formula & space group & system & theory & result \\
\hline
rhombohedral Bi2Se2S & R-3m, #166 & temp. 600 K & r²SCAN+rVV10 & lattice thermal conductivity (a) 1.6 W/(m K); lattice thermal conductivity (b) 1.6 W/(m K) \\
monoclinic ZrInCuS3 & P21/m, #11 & - & r2SCAN meta-GGA & highest phonon frequency 345 cm-1; highest longitudinal phonon frequency at gamma 345 cm-1; mean phonon frequency 172 cm-1; Debye temperature of the mean phonon frequency 330 K; widest phonon gap 0 cm-1; zero point energy 32.0 meV/atom \\